DFT results

At the PET-MAD-S 1.6 (machine-learned potential) level, ordered Tl3Si0.5Ge0.5F7 in Cmmm, no. 65 shows a max. Γ phonon freq. (computed cell) of 717.7 cm^-1.
According to SevenNet-l3i5+D3(BJ) (machine-learned potential), ZnBe2F6 in C222, no. 21 has a max. Γ phonon freq. (computed cell) of 846.6 cm^-1.
At the DFT (PBE) level, a sheet of HfNb3S8 shows a max. Γ phonon freq. (computed cell) of 372.5 cm^-1.
At the MACE-MPA-0+D3(BJ) (machine-learned potential) level, ordered NaTa0.5Nb0.5O3 in C2, no. 5 shows a max. Γ phonon freq. (computed cell) of 736.9 cm^-1.
At the DFT (PBE) level, InGaAl2P2N2 in Pm shows a max. Γ phonon freq. (computed cell) of 548.0 cm^-1 and an InGaAl2N4–InGaAl2P4 mixing energy (Pm endmembers as reference) of 207.0 meV/atom.
According to MACE-MPA-0 (machine-learned potential), Al3Si in P63/mmc, no. 194 has a max. Γ phonon freq. (computed cell) of 257.6 cm^-1.
At the SevenNet-l3i5 (machine-learned potential) level, SnHfSr2O6 in I4/m, no. 87 shows a max. Γ phonon freq. (computed cell) of 775.3 cm^-1.
At the WC level, ordered SnSe0.5S0.5 in P4/mmm, no. 123 shows a max. Γ phonon freq. (computed cell) of 104.5 cm^-1.
According to DFT (PBEsol), In2AlGaSb4 in Pm has a max. Γ phonon freq. (computed cell) of 301.7 cm^-1 and an InGaSb2–InAlSb2 mixing energy (Pmn21 endmembers as reference) of 1.079 meV/atom.
According to DFT (PBEsol), Pb2ZrTiO6 in I4mm has a max. Γ phonon freq. (computed cell) of 800.7 cm^-1.
According to RPBE, a sheet of CrVCl6 has a max. Γ phonon freq. (computed cell) of 352.2 cm^-1 and a largest atomic spin magnetic moment of 2.935 Bohr magnetons.
According to DFT (PBEsol), rock-salt RbH has a max. Γ phonon freq. (computed cell) of 579.4 cm^-1.
At the SevenNet-0 (machine-learned potential) level, BiSc3O4Se2 in Amm2, no. 38 shows a max. Γ phonon freq. (computed cell) of 590.1 cm^-1.
At the MACE-MPA-0 (machine-learned potential) level, SnRb2I6 in Fm-3m, no. 225 shows a max. Γ phonon freq. (computed cell) of 148.7 cm^-1.
According to PET-OMAD-S (machine-learned potential), zinc-blende AgCl has a max. Γ phonon freq. (computed cell) of 213.5 cm^-1.
According to DFT (PBEsol), AlGa3AsP3 in R3m has a max. Γ phonon freq. (computed cell) of 423.1 cm^-1 and an AlGa3P4–AlGa3As4 mixing energy (P-43m endmembers as reference) of 6.059 meV/atom.
At the DFT (PBEsol) level, ordered Si0.25Ge0.75O2 in C2, no. 5 shows a max. Γ phonon freq. (computed cell) of 1040 cm^-1 and a SiO2–GeO2 mixing energy (P43212 endmembers as reference) of 7.071 meV/atom.
At the DFT (PBE) level, Si2GeO6 in C2, no. 5 shows a max. Γ phonon freq. (computed cell) of 1084 cm^-1 and a SiO2–GeO2 mixing energy (P3221 endmembers as reference) of 11.41 meV/atom.
According to PET-OMat-S (machine-learned potential), PbSnGeSi3N8 in Pm, no. 6 has a max. Γ phonon freq. (computed cell) of 966.2 cm^-1 and a Sn2GeSi3N8–Pb2GeSi3N8 mixing energy (Pm endmembers as reference) of 5.462 meV/atom.
At the PET-MAD-S 1.6 (machine-learned potential) level, SnGeSc4Te8 in C222 shows a max. Γ phonon freq. (computed cell) of 241.6 cm^-1.
According to PET-MAD-S 1.6 (machine-learned potential), Tl2Na8Cl3F5Br2 in Pm, no. 6 has a max. Γ phonon freq. (computed cell) of 326.5 cm^-1.
According to DFT (PBEsol), ordered Sn0.75Ge0.25O2 in P2, no. 3 has a max. Γ phonon freq. (computed cell) of 730.1 cm^-1 and a SnO2–GeO2 mixing energy (Pbcn endmembers as reference) of 20.04 meV/atom.
According to MACE-MPA-0 (machine-learned potential), ordered Sc1.5Al0.5BN3 in Cm, no. 8 has a max. Γ phonon freq. (computed cell) of 1770 cm^-1.
According to SevenNet-l3i5 (machine-learned potential), rhombohedral GaLaO3 in R-3c, no. 167 has a max. Γ phonon freq. (computed cell) of 653.1 cm^-1.